{"compound": "Sr3GaP3", "space_group": "Cmce, no. 64", "system": "(201) surface, outermost layer Sr, subsurface P, Sr, P, Ga, Sr, P and Sr", "method": "r²SCAN+rVV10", "surface energy [J/m2]": 0.88}
{"compound": "Ru2P", "space_group": "Pnma, no. 62", "system": "(210) surface, outermost layer RuP, subsurface Ru", "method": "DFT-r2SCAN", "surface energy [J/m2]": 1.85}
{"compound": "TaNiB2", "space_group": "Pnma, no. 62", "system": "(001) surface, outermost layer B, subsurface Ta", "method": "DFT-r2SCAN", "surface energy [J/m2]": 2.95}
{"compound": "SnMoO4", "space_group": "I41md", "system": "(100) surface, ending in O over SnMoO2", "method": "DFT-r2SCAN", "surface energy [J/m2]": 1.17}
{"compound": "Bi(TeO3)I", "space_group": "P21/c, no. 14", "system": "(210) surface, outermost layer Bi, subsurface BiTeO2", "method": "r²SCAN+rVV10", "surface energy [J/m2]": 0.42}
{"compound": "MgAu5Ga", "space_group": "P4/mmm, no. 123", "system": "(112) surface, outermost layer 2 Au, subsurface MgAuGa", "method": "DFT-r2SCAN", "surface energy [J/m2]": 0.80}
{"compound": "Y7ScO12", "space_group": "C2/c, no. 15", "system": "(21-1) surface, outermost layer 3 O, subsurface 2 O", "method": "DFT-r2SCAN", "surface energy [J/m2]": 1.05}
{"compound": "YGa2", "space_group": "P6/mmm, no. 191", "system": "(10-10) surface, outermost layer half a layer of Y, subsurface Ga", "method": "DFT-r2SCAN", "surface energy [J/m2]": 1.50}